Calculated properties

With r2SCAN+rVV10 with PBEsol's Born charges and ε∞, we obtain for SrHfO3 (perovskite) ((111) film at 0% biaxial strain, space group Pnma, pseudocubic axes a ≤ b ≤ c, single domain at 0 K and fixed strain) (remark: not checked against measurements) an out-of-plane differential permittivity averaged over fields from −1 to +1 MV/cm of 29.1, a field-induced polarization perpendicular to the film at 1 MV/cm of 2.49 μC/cm² and a dielectric energy storage density under a field of 1 MV/cm perpendicular to the film of 1.25 J/cm³.